First-principles data

amorphous oxide of In and Ga in the atomic ratio 1:2, O atom (neighbours Ga at 1.83 Å (which has 4 O), Ga at 1.85 Å (4 O), In at 2.09 Å (6 O); 3.5 Å from the defect) at an O vacancy (charge +2; the missing O was bonded to 1 In and 2 Ga; nearest metals In at 2.4 Å, Ga at 2.5 Å, Ga at 2.6 Å, Ga at 2.8 Å and Ga at 3.2 Å) by HSE06 on r2SCAN geometries (remark: such values missed their lab check; a learned potential made the glass; includes a lasting rearrangement of the glass) -> C_Q(¹⁷O) 5.47 MHz, ηQ 0.27
gas-phase dissociative ionization e⁻ + Ga(NMe2)2 → Ga(NMe2) + NMe2⁺ (rearranged) + 2 e⁻ by ωB97M-V//ωB97X-D3(BJ) (remark: not checked against measurements) -> thermodynamic threshold energy at 0 K 6.71 eV